crystal & space group & case & method & remark & lowest resonant phonon-scattering frequency (sharp or broad, from the scattering phase shifts) [THz] \\
\hline
β-Ga2O3 & C2/m & Ba on Ga's site, tetrahedral Ga site, charge -1 & r²SCAN + T-matrix & not checked against measurements; the defect's scattering is probably a little low; a charged defect's resonance can depend on the cell's size & 1.8 \\
Si & - & substitutional Ir (Ir$_{Si}$), charge state +1 & HSE06 (partly with r²SCAN force constants) + T-matrix & not checked against measurements; from a small supercell, whose images affect the defect strongly & 2.3 \\
ZnInGaO$_4$ & R3m & substitutional Sn impurity at the In site (Sn$_{In}$), ordered host, defect in charge state +1 & r²SCAN + T-matrix & not checked against measurements; the defect's scattering is probably a little low; a charged defect's resonance can depend on the cell's size; the real, disordered material conducts heat much less well & 3.1 \\
4H-SiC & - & substitutional Cu impurity at the C site (Cu$_{C}$), 4H, C(k) site, neutral charge state, 3 unpaired electrons & PBEsol (partly with r²SCAN force constants) + T-matrix & not checked against measurements; leaves out scattering by the defect's spin or reorientation; from a small supercell, whose images affect the defect strongly & 3.8 \\